DFT results

When Li2 O6 Sn1 W1 [No. 146] is calculated with PBEsol, the electron effective mass is 0.80 m_e. We ran MACE-MPA-0 (machine-learned potential) on ZrGeO4 [P2/c] and found that its lowest optical-branch frequency at the BZ center (negative for an imaginary mode) is 82.74 cm^-1. We ran PBEsol on Br1 Ni2 Sb1 [No. 187] and found that its density of states N(E) averaged over approximately EF ± 0.2 eV is 0.479 states/eV per atom and its ⟨vF⟩ is 4.419 10⁵ m/s. We ran PET-OMAD-S (machine-learned potential) on Hf1 Pd1 Si1 W1 [No. 47] (remark: without LO-TO splitting) and found that its highest optical phonon frequency at Γ is 299 cm^-1. We ran PBE on C2 Ta1 W1 [No. 123] and found that its volume is 10.8 Å^3/atom. When CuPt-type In0.5Ga0.5As is calculated with PBE, the lowest optical-branch frequency at the BZ center (negative for an imaginary mode) is 51.11 cm^-1. When Ca1 Mn1 Se3 [No. 87] ((110) plane strained biaxially by -0.75%) is calculated with PBE (remark: not the ground state), the lattice parameter along the a axis is 6.306 Å, the c-axis lattice parameter is 11.15 Å, the D_calc is 4.974 g/cm3 and the strain along the (110) plane normal is 0.423 %. When Re1 S2 Se2 W1 [No. 187] is calculated with rev-vdW-DF2, the density of states N(E) averaged over approximately EF ± 0.2 eV is 0.476 states/eV per atom. When Fe3Ge [Pm-3m] is calculated with PBEsol, the lattice parameter along the a axis is 3.597 Å, the D_calc is 8.569 g/cm3, the average distance from each atom to its closest neighbor is 2.543 Å, the shortest bond length from Fe to its first coordination sphere is 2.543 Å and the longest center-to-vertex distance in the Fe coordination polyhedron is 2.543 Å. Experiment gives Fe3Ge (Pm-3m) a = 3.66 Å (cubic L1_2 (ε1)). We ran PBE on KTiS2 [R-3m] (+1.5% biaxial strain in the (11-20) plane) and found that its calculated band gap is 0.00 eV. We ran HSE06@PBE on B6 N5 P1 [No. 155] (pressurized to 1 GPa) and found that its calculated lowest direct band-gap energy E_dir is 2.771 eV. When Hf2Zr2N3 [R3m] is calculated with PBE, the lattice parameter along the a axis is 3.220 Å, the c-axis lattice parameter is 31.95 Å, the D_calc is 10.09 g/cm3, the average distance from each atom to its closest neighbor is 2.264 Å, the shortest bond length from Hf to its first coordination sphere is 2.237 Å and the longest center-to-vertex distance in the Hf coordination polyhedron is 2.300 Å. We ran PBE on a two-dimensional (2D) nanosheet of Bi1 Br4 Li1 (isotropic in-plane strain of -0.5%) and found that its directional harmonic mean hole mass ⟨1/mh*⟩⁻¹ is 1.205 m_e, its E_strain is 0.200 meV/atom and its mean normal membrane stress (tension positive) is -0.116 N/m. We ran LDA on CuAu-ordered copper indium ditelluride [No. 115] and found that its D_calc is 6.327 g/cm3, its average distance from each atom to its closest neighbor is 2.587 Å, its lattice parameter along the a axis is 4.320 Å, its c-axis lattice parameter is 6.096 Å and its shortest Cu nearest-neighbor distance is 2.524 Å. As measured, CuInTe2 (chalcopyrite, I-42d) has a density of 6.1 g/cm³. We ran PET-OMat-S (machine-learned potential) on zinc gallium telluride [No. 42] and found that its volume is 31.5 Å^3/atom. We ran PET-OMAD-S+D3(BJ) (machine-learned potential) on ordered In0.375Ga0.625Se0.75S0.25 [No. 156] ((0001) plane strained biaxially by +1%) and found that its E_strain is 1.541 meV/atom and its average in-plane stress (tensile positive) is 1.010 GPa.